ScIrGe2 (Pnma); r²SCAN; theoretical band gap 0.00 eV
Cu2PdCl4 (P21/c); HSE; theoretical band gap 1.23 eV